According to PBE0-D3(BJ)//ωB97X-D3(BJ), an intermediate of the gas-phase ligand exchange Ru(CH3)Cp(CO)2 + AlCl3 → Ru(CH3)Cl(CO)2 + AlCpCl2 (singlet, with both the old and the new bonds) (remark: not checked against measurements) has a 298 K enthalpy referenced to the isolated reactants of -25.3 kJ mol⁻¹.